DFT results

optB88-vdW//rev-vdW-DF2 gives the reaction CH2CO* → CHCO* + H* on Pt(111) (remark: the same calculation in rev-vdW-DF2 missed its lab check) an activation energy from the adsorbed reactant of 0.83 eV and an apparent activation barrier, referenced to the gas-phase reactant of -1.00 eV.
rev-vdW-DF2 gives the elementary step CH2CHC(O)CHCC* + * → CHCHC(O)CHCC* + H* on Rh(211) (remark: this method missed its lab check) an activation energy from the adsorbed reactant of 0.49 eV.
optB88-vdW//rev-vdW-DF2 gives the reaction SiH2CH3* → SiHCH3* + H* on Co/Si-terminated CoSi2(110) (remark: the same calculation in rev-vdW-DF2 missed its lab check) an activation energy from the adsorbed reactant of 0.18 eV.
optB88-vdW//rev-vdW-DF2 predicts that SiH3N(CH3)2* → N(CH3)2* + SiH3* on Si-terminated PtSi(011) (lattice parameters b < a < c) (remark: the same calculation in rev-vdW-DF2 missed its lab check) has an activation energy from the adsorbed reactant of 0.52 eV and an apparent activation barrier, referenced to the gas-phase reactant of -0.91 eV.